Computed values

Calculations on MoAg (Cmmm, #65) (uniaxial [001] strain of +2%) with DFT-LDA yield a lowest optical phonon at the zone centre (negative if imaginary) of 68.90 cm⁻¹.
With SevenNet-0 (machine-learned potential), we obtain for ordered GeHf0.5Zr0.5O3 (P4mm, #99) a lowest optical phonon at the zone centre (negative if imaginary) of -262.6 cm⁻¹.